Calculated properties

double perovskite NaBa$_{2}$OsO$_{6}$, V$_{\mathrm{O}}^{×}$ center by r2SCAN => M$_{tot}$(with vacancy) − M$_{tot}$(pristine) 2.09 Bohr magnetons
Ni$_{2}$Zn$_{3}$ [I4/mmm, no. 139], V$_{\mathrm{Ni}}^{×}$ center by r2SCAN => M$_{tot}$(with vacancy) − M$_{tot}$(pristine) 0.00 Bohr magnetons
La3YSi4O13 [P-1], neutral Si vacancy by r2SCAN => M$_{tot}$(with vacancy) − M$_{tot}$(pristine) 0.00 Bohr magnetons
Na$_{3}$LiW$_{2}$Mo$_{4}$Se$_{8}$ [P$\bar{1}$, no. 2], V$_{\mathrm{Se}}^{×}$ center by r2SCAN => M$_{tot}$(with vacancy) − M$_{tot}$(pristine) 0.00 Bohr magnetons
Sc2RhIn [Fm-3m], neutral In vacancy by r2SCAN => M$_{tot}$(with vacancy) − M$_{tot}$(pristine) 0.00 Bohr magnetons
Ti$_{4}$V$_{2}$NiPd [Pmmm, no. 47], v$_{\mathrm{Ti}}^{×}$ center by r2SCAN => M$_{tot}$(with vacancy) − M$_{tot}$(pristine) 0.00 Bohr magnetons
La$_{2}$Y$_{3}$TaWO$_{12}$ [C2, no. 5], V$_{\mathrm{W}}^{×}$ center by r2SCAN => M$_{tot}$(with vacancy) − M$_{tot}$(pristine) 0.00 Bohr magnetons
NaLiSr$_{4}$BiAsTe$_{2}$ [Pmmn, no. 59], V$_{\mathrm{Te}}^{×}$ center by r2SCAN+rVV10 => M$_{tot}$(with vacancy) − M$_{tot}$(pristine) 0.00 Bohr magnetons
corundum-type Mg4Ta2O9 [P-3c1], neutral Ta vacancy by r2SCAN => M$_{tot}$(with vacancy) − M$_{tot}$(pristine) 1 Bohr magnetons
RaBiO2(BO3) [P-62c], neutral B vacancy by r2SCAN => M$_{tot}$(with vacancy) − M$_{tot}$(pristine) 1 Bohr magnetons
Nd$_{7}$CO$_{10}$ [P$\bar{1}$, no. 2], V$_{\mathrm{Nd}}^{×}$ center by r2SCAN (remark: 4f moments left out) => M$_{tot}$(with vacancy) − M$_{tot}$(pristine) 1 Bohr magnetons
Pb2BiIr3O11 [Pn-3], neutral O vacancy by r2SCAN => M$_{tot}$(with vacancy) − M$_{tot}$(pristine) 0.14 Bohr magnetons
vanadium(II) phosphate [Pmna, no. 53], v$_{\mathrm{V}}^{×}$ center by r2SCAN+U => M$_{tot}$(with vacancy) − M$_{tot}$(pristine) 1.76 Bohr magnetons
scheelite-type BaWO4 [I41/a], neutral O vacancy by r2SCAN => M$_{tot}$(with vacancy) − M$_{tot}$(pristine) 0.00 Bohr magnetons
CaCdTe$_{2}$O$_{8}$ [P2/c, no. 13], V$_{\mathrm{O}}^{×}$ center by r2SCAN => M$_{tot}$(with vacancy) − M$_{tot}$(pristine) 0.00 Bohr magnetons
Cs$_{2}$Ag$_{3}$Cu$_{3}$Ge$_{8}$Si$_{6}$S$_{24}$ [P2, no. 3], V$_{\mathrm{Ge}}^{×}$ center by r2SCAN+rVV10 => M$_{tot}$(with vacancy) − M$_{tot}$(pristine) 2 Bohr magnetons